| crystal | space group | case | theory | remark | result | observed |
|---|---|---|---|---|---|---|
| orthorhombic tantala (Ta2O5) | #59 | (100) facet, film 7.7 angstroms in thickness | HSE06@PBE | - | electron affinity (EA) 3.18 eV | Ta2O5 (phase not stated): electron affinity = 3.2 eV |
| hexagonal As1 Ca1 Li1 | #189 | - | HSE06@PBE | - | calculated lowest direct bandgap 2.165 eV | - |
| silicon dioxide (SiO2) | - | (0001) surface slab, ~7 Å thick, outermost O replaced by Se | PBEsol | - | calculated lowest direct bandgap 2.337 eV | - |
| rhombohedral Al5 N2 P3 | #160 | (11-20) facet, film 3.6 angstroms in thickness | PBE | - | calculated lowest direct bandgap 2.077 eV | - |
| Pd | - | (111) film, about 11 Å thick, with Ni for the outermost Pd | LDA | - | net magnetic moment μ 0.50 μ_B/atom | - |
| monoclinic Ga4 In1 P1 Sb4 | #8 | - | PBEsol | - | minimum interatomic distance 2.367 angstrom | - |
| orthorhombic In1 N3 Sc2 | #71 | point defect Pb_Sc, 1 out of 10 | PET-OMat-S+D3(BJ) (machine-learned potential) | - | energy of substitution 6.91 eV | - |
| monoclinic Ga3 Sn1 | #8 | point defect Cd_Ga (site 1 of 3), 1 out of 24 | r2SCAN | doubtful: it includes the strain energy of another functional's geometry | energy of substitution 0.17 eV | - |
| half-Heusler MgNiBi | #216 | - | PET-OMat-S (machine-learned potential) | - | mean atomic volume 20.4 Å^3/atom | - |
| rhombohedral Ga1 In1 S1 Se1 | #160 | 2D slab, 3 ML | PBE0 | doubtful | IP 5.59 eV | - |
| Mn2ZnAl | P4/mmm | (110) surface, 3.8 Å film | PBEsol | - | surface energy σ 2.02 J/m^2 | - |
| trigonal Hf1 S6 Zr2 | #164 | (11-20) facet, film 9.4 angstroms in thickness | LDA | - | calculated lowest direct bandgap 0.449 eV | - |
| Janus PtSSe | - | - | PBE+D3(BJ) | - | average band velocity magnitude at E_F 4.056 10⁵ m/s | - |
| Co3NiB2 | Cmmm | Ga substituting for Co (site 3 of 3), 1 in 18 | PBEsol | - | unit cell dimension a 4.172 angstrom; lattice parameter b 7.026 angstrom; cell length c 6.937 angstrom; average of the 15 shortest interatomic distances from the doping site 2.472 angstrom; relative change in volume per atom 0.851 % | - |
| tetragonal Al2 Ga3 In1 N6 | #115 | point defect Hg_In, 1 out of 4 | revPBE | doubtful: it includes the strain energy of another functional's geometry | energy of substitution 1.90 eV | - |
| tetragonal Fe2 La1 P2 | #139 | - | PBE | doubtful: it includes the strain energy of another functional's geometry | formation enthalpy -0.97 eV atom⁻¹ | - |